Calculated properties

LAK on r²SCAN geometries predicts that an O atom (bonded to 1 In, 1 Ga and 2 Zn; 3.26 Å from the defect) at interstitial H (charge +1; as a hydroxyl; nearest metals Zn at 2.3 Å, Zn at 2.4 Å, In at 2.6 Å, Zn at 2.7 Å and Ga at 2.9 Å) in a-InGaZnO4 (low density, 4.75 g/cc) (remark: such values missed their lab check; a learned potential made the glass) has a ¹⁷O NMR quadrupolar coupling parameter C_Q of 3.12 MHz.